First-principles data

compound	space group	theory	net spin moment [Bohr magnetons per atom]
MnPt₂O₆	P-31m	TASK	0.33